Computed values

formula, symmetry, method, result
Nd3Cu3Bi4, "I-43d, No. 220", GGA-PBE, theoretical density 9.68 g/cm3; energy relative to competing phases -7 meV/atom
WN2, "P63/mmc, No. 194", r²SCAN, bulk modulus B0 378 GPa